Calculated properties

Q: What does r2SCAN+rVV10 give for Au(111)/GdAlO$_{3}$(110)?
A: The shortest interatomic distance across the interface is 2.36 Å and the interface dipole potential is 1.13 eV.